Calculated properties

Crystal  Symmetry  System  Functional  Calculated band gap [eV]
O₆TeW  P4/mmm, tetragonal  -  HSE06  0.94
ordered Ga₄.₅In₁.₅N  P-3m1, trigonal  -  PBEsol  0.00
O₄TiW  C2/m, monoclinic  on the lattice of TiVO4  LDA  0.00
AlCu₂Fe₄Hf₄In₃Rh₂  Fmm2, orthorhombic  +1% biaxial strain in the (001) plane, other dimensions held  PBEsol  0.00
Hf₂PtSe₁₀Zr₂  P3m1, trigonal  -  HSE12s  0.62
Co₅Cu₃  Pmm2, orthorhombic  -  PBEsol  0.00
AsBaCaH  P6₃mc, hexagonal  on the lattice of BaCaPH  DD-RSH-CAM  2.64
AuRbTe₂Zn  Cmme, orthorhombic  +2.4% biaxial strain in the (010) plane  HSE06  1.96
Al₂Ga₂NP₃  Cm, monoclinic  -  TPSS  0.40
CH₃SiNO  Pnma, orthorhombic  -  PBEsol  5.75
C₂₀H₂₀S₂  P-1, triclinic  at 0.5 GPa  r2SCAN0  4.23
As₂NNi₂Sr₂  C2/m, monoclinic  +1% uniaxial strain along [001]  HISS  0.00
STeV  P2/m, monoclinic  no spin  LDA  0.00
C₂H₉N₄O₄As  Cc, monoclinic  -  DD-r2SCANH  8.67
Ag₄CuIn₅  P3m1, trigonal  -  optB88-vdW  0.00
C10H2CuF12O4  P-1  -  DD-r2SCANH  6.02